First-principles data

Cu₂Sr₅O₈ (space group No. 139)
functional: Boltzmann equation in r²SCAN+U
coherence fraction κ_C/κ_L at 300 K (r2SCAN+U, BTE): 9.13 %
κ_L,max/κ_L,min at 300 K from the r²SCAN+U phonon BTE: 1.20
lattice thermal conductivity along the least conductive direction at 300 K (BTE, r2SCAN+U): 4.52 W/m·K
mean phonon Γ/ω (r2SCAN+U, 300 K): 2.5 %
average κ_lat (r2SCAN+U, 300 K): 4.81 W/m·K

BNH (space group C2/m)
functional: r²SCAN+rVV10
calculated E_g (direct): 5.22 eV